Simulation summary

When Li4O2F3 in R-3m (compare: mixture) is calculated with BEEF-vdW, the formation energy calculated with the BEEF-vdW functional is -2.362 eV per atom, the σ(ΔEf) over the BEEF-vdW ensemble is 0.220 eV per atom, the ensemble error estimate for the energy with respect to the mixture of competing phases is 11 meV per atom and the ensemble fraction with E < E(competing-phase mixture) is 2 %.
When Al2Pt2Lu in I4/mmm (compare: unasked) is calculated with BEEF-vdW, the formation energy calculated with the BEEF-vdW functional is -1.035 eV per atom and the σ(ΔEf) over the BEEF-vdW ensemble is 0.175 eV per atom.
When PbAu8Si in P-42m (compare: mixture) is calculated with BEEF-vdW (remark: relaxed again to a volume 8% larger than its try's), the formation energy calculated with the BEEF-vdW functional is 0.132 eV per atom, the σ(ΔEf) over the BEEF-vdW ensemble is 0.049 eV per atom, the ensemble error estimate for the energy with respect to the mixture of competing phases is 33 meV per atom and the ensemble fraction with E < E(competing-phase mixture) is 0.0 %.
We ran BEEF-vdW on Rh6ScP4 in P-6 (compare: mixture) and found that its formation energy calculated with the BEEF-vdW functional is -0.840 eV per atom, its σ(ΔEf) over the BEEF-vdW ensemble is 0.142 eV per atom, its ensemble error estimate for the energy with respect to the mixture of competing phases is 48 meV per atom and its ensemble fraction with E < E(competing-phase mixture) is 30 %.
When RhY2H2 in I4/mmm (compare: mixture) is calculated with BEEF-vdW, the formation energy calculated with the BEEF-vdW functional is -0.706 eV per atom, the σ(ΔEf) over the BEEF-vdW ensemble is 0.138 eV per atom, the ensemble error estimate for the energy with respect to the mixture of competing phases is 11 meV per atom and the ensemble fraction with E < E(competing-phase mixture) is 0.0 %.
We ran BEEF-vdW on Pb2InRh3 in P-6m2 (compare: mixture) and found that its formation energy calculated with the BEEF-vdW functional is -0.145 eV per atom, its σ(ΔEf) over the BEEF-vdW ensemble is 0.078 eV per atom, its ensemble error estimate for the energy with respect to the mixture of competing phases is 28 meV per atom and its ensemble fraction with E < E(competing-phase mixture) is 20 %.
When KNa2S in P-3m1 (compare: mixture) is calculated with BEEF-vdW, the formation energy calculated with the BEEF-vdW functional is -0.788 eV per atom, the σ(ΔEf) over the BEEF-vdW ensemble is 0.134 eV per atom, the ensemble error estimate for the energy with respect to the mixture of competing phases is 11 meV per atom and the ensemble fraction with E < E(competing-phase mixture) is 0.0 %.
When L21 SnPt2Sc (compare: mixture) is calculated with BEEF-vdW, the formation energy calculated with the BEEF-vdW functional is -0.877 eV per atom, the σ(ΔEf) over the BEEF-vdW ensemble is 0.081 eV per atom, the ensemble error estimate for the energy with respect to the mixture of competing phases is 64 meV per atom and the ensemble fraction with E < E(competing-phase mixture) is 37 %.
We ran BEEF-vdW on CuPt2Li in R-3m (compare: mixture) and found that its formation energy calculated with the BEEF-vdW functional is -0.363 eV per atom, its σ(ΔEf) over the BEEF-vdW ensemble is 0.081 eV per atom, its ensemble error estimate for the energy with respect to the mixture of competing phases is 16 meV per atom and its ensemble fraction with E < E(competing-phase mixture) is 1 %.
When Bi3Sr in I4/mmm (compare: mixture) is calculated with BEEF-vdW, the formation energy calculated with the BEEF-vdW functional is -0.396 eV per atom, the σ(ΔEf) over the BEEF-vdW ensemble is 0.087 eV per atom, the ensemble error estimate for the energy with respect to the mixture of competing phases is 36 meV per atom and the ensemble fraction with E < E(competing-phase mixture) is 12 %.
We ran BEEF-vdW on CuZrSb in P6_3/mmc (compare: unasked) and found that its formation energy calculated with the BEEF-vdW functional is -0.308 eV per atom and its σ(ΔEf) over the BEEF-vdW ensemble is 0.167 eV per atom.
We ran BEEF-vdW on CuHfSiP in P4/nmm (compare: unasked) and found that its formation energy calculated with the BEEF-vdW functional is -0.627 eV per atom and its σ(ΔEf) over the BEEF-vdW ensemble is 0.152 eV per atom.